Calculated properties

fcc HRh(100) slab, HRh-terminated, with HRh beneath / r²SCAN / surface energy: 1.46 J/m2
EuMo6S8 (P-1), (001) surface, ending in half a plane of Eu over S / r²SCAN / surface energy: 0.59 J/m2
CaInPd(001) slab (Pnma, #62), Ca-terminated, with Pd beneath / r²SCAN / surface energy: 1.04 J/m2
Ba2InLaSe4(001) slab (P2/m, #10), terminated by half a layer of BaIn, with 2 Se beneath / r2SCAN+rVV10 / surface energy: 0.47 J/m2